crystal & space group & case & theory & remark & DOS within ~0.2 eV of E$_{F}$ [states/eV per atom] \\
\hline
Pd4AuZn5 & P4/mmm & (110) surface, 8.1 Å film & MS-B86bl & doubtful & 0.412 \\